First-principles data

InGaPAs (space group P3m1), +3% biaxial strain in the (0001) plane
functional: GGA-PBE
theoretical band gap: 0.00 eV

In2Ga2AlN5 (space group Imm2), +2% biaxial strain in the (001) plane
functional: DFT-LDA
theoretical band gap: 0.91 eV

Ga3AlN4 (space group Pm), -3% biaxial strain in the (001) plane
functional: GGA-PBE
theoretical band gap: 2.58 eV
experiment: Al0.25Ga0.75N (alloy): optical gap = 4.2 eV (film, nanostructure, 10 K, approximate absorption edge, waveguide layer in GaN quantum dot heterostructure, photoluminescence excitation)

AgLiTaNbO6 (space group R3), on the lattice of NaLiTaNbO6
functional: vdW-DF-cx
theoretical band gap: 1.97 eV

antiperovskite Ca3SnO
functional: PBE0
theoretical band gap: 0.79 eV

TlI (thallium(I) iodide) (space group Cmcm)
functional: r2SCAN meta-GGA
theoretical band gap: 2.53 eV
experiment: band gap = 2.8 eV

BiOI (bismuth oxide iodide), isolated sheet, +3% uniaxial strain along a shortest lattice vector
functional: GGA-PBE
theoretical band gap: 1.48 eV

LuN2 (space group Fm-3m)
functional: GGA-PBEsol
theoretical band gap: 0.00 eV

ZnSnSeTe (space group P-6m2)
functional: PBE0
theoretical band gap: 1.33 eV

WMo (space group Cmmm)
functional: rVV10
theoretical band gap: 0.00 eV

Pb2ZrTiO6 (PZT 50/50) (space group Amm2)
functional: GGA-PBE
theoretical band gap: 2.84 eV

ScInN2 (space group P4/mmm)
functional: r2SCAN meta-GGA
theoretical band gap: 0.98 eV